formula & symmetry & system & theory & calculated band-gap energy [eV] \\
\hline
Sr4PSbICl & P-1 & P-1 order & CAM-B3LYP & 4.99 \\